{"compound": "orthorhombic HfSi2(001)/orthorhombic IrSi(011) interface", "method": "r²SCAN+rVV10", "work of separation per unit area [J/m2]": 2.78, "minimum distance across the interface d_min [Å]": 2.33, "work function difference (HfSi2 minus IrSi) [eV]": -0.53}
{"compound": "orthorhombic BaSiN2(010)/tetragonal CuBSe2(101) interface", "method": "r²SCAN+rVV10", "work of separation per unit area [J/m2]": 0.43, "minimum distance across the interface d_min [Å]": 3.32, "interface dipole potential [eV]": -2.39}